First-principles data

Task: estimate the HSE06 result for Co2FeSn (space group P4/mmm, tetragonal).
Answer: K0 136 GPa

Task: estimate the HSE06 result for TiTaAgC (space group R3m, rhombohedral).
Answer: theoretical energy band gap 0.00 eV